First-principles data

According to rSCAN, Janus SnSSe [P3m1] (remark: doubtful: it includes the strain energy of another functional's geometry) has an E$_{f}$ of -0.4 eV per atom.

According to DFT (PBE), Ta$_{3}$HfSi$_{8}$ [Amm2] has an E$_{f}$ of -0.3 eV per atom.

At the DFT (PBEsol) level, Al$_{2}$InPAs$_{2}$ [Imm2] shows an E$_{f}$ of -0.4 eV per atom.

At the DFT (PBEsol) level, Cd$_{4}$Ni [I4/mmm] shows an E$_{f}$ of 0.2 eV per atom.

According to SCAN, Cs$_{2}$N$_{2}$O$_{3}$S$_{3}$ [Pm] (remark: doubtful: it includes the strain energy of another functional's geometry) has an E$_{f}$ of -0.5 eV per atom.

At the DFT (PBE) level, CuGeO$_{2}$ [P4/nmm] shows an E$_{f}$ of -0.7 eV per atom.

At the PET-OMat-S (machine-learned potential) level, Ge$_{11}$Si [Cm] shows an E$_{f}$ of 0.0 eV per atom.

At the vdW-DF level, CGeSi14 [P-4m2] (remark: doubtful: it includes the strain energy of another functional's geometry) shows an E$_{f}$ of 0.1 eV per atom.

At the PET-OMat-S (machine-learned potential) level, 1T-zirconium(IV) selenide [P$\bar{3}$m1] (remark: doubtful: it includes the strain energy of another functional's geometry) shows an E$_{f}$ of -1.3 eV per atom.

According to MACE-MPA-0 (machine-learned potential), Mn$_{2}$SeTe [P$\bar{4}$m2] (remark: not the ground state) has an E$_{f}$ of -0.3 eV per atom.

At the optB88-vdW level, GeBi$_{3}$SbTe$_{7}$ [P3m1] shows an E$_{f}$ of -0.2 eV per atom.

According to DFT (PBE), Al3N2Sb [P3m1] has an E$_{f}$ of -0.7 eV per atom.

According to vdW-DF-cx, ZnCdO$_{2}$ [P3m1] has an E$_{f}$ of -1.4 eV per atom.

According to DFT (PBEsol), Ni$_{3}$PdCo$_{2}$Ru$_{2}$ [Pmm2] has an E$_{f}$ of 0.2 eV per atom.

At the revTPSS level, Al$_{3}$Rh [Pm$\bar{3}$m] shows an E$_{f}$ of -0.5 eV per atom.

At the MACE-MPA-0 (machine-learned potential) level, BeCd$_{3}$S$_{2}$Se$_{2}$ [P3m1] shows an E$_{f}$ of -0.6 eV per atom.

At the r2SCAN meta-GGA level, Cr$_{4}$InAuS$_{8}$ [F$\bar{4}$3m] (ferromagnetically ordered) (remark: doubtful: it includes the strain energy of another functional's geometry) shows an E$_{f}$ of -0.9 eV per atom.

At the AM05 level, palladium ditelluride (PdTe$_{2}$) [Pa$\bar{3}$] (remark: doubtful: it includes the strain energy of another functional's geometry) shows an E$_{f}$ of -0.3 eV per atom. As measured, PdTe2 (P-3m1) has a formation enthalpy of -75.75 kJ/mol, or -0.2617 eV/atom (298.15 K, solution calorimetry).

At the PBE+D4 level, AgGaSeTe [P4/mmm] shows an E$_{f}$ of -0.2 eV per atom.

At the optB86b-vdW level, Sn2SSe [P4/nmm] (remark: doubtful: it includes the strain energy of another functional's geometry) shows an E$_{f}$ of -0.5 eV per atom.

According to PBE+D3(BJ), InB$_{7}$P$_{8}$ [Pmm2] has an E$_{f}$ of 0.2 eV per atom.

At the DFT (PBE) level, Cd$_{2}$ScSbO$_{6}$ [Fm$\bar{3}$m] shows an E$_{f}$ of -1.6 eV per atom.

At the DFT (PBE) level, ZrSc$_{2}$PbO$_{6}$ [I$\bar{4}$2m] (remark: doubtful: it includes the strain energy of another functional's geometry) shows an E$_{f}$ of -2.9 eV per atom.

At the DFT (PBE) level, Hf$_{2}$GeSn [R3m] shows an E$_{f}$ of 0.1 eV per atom.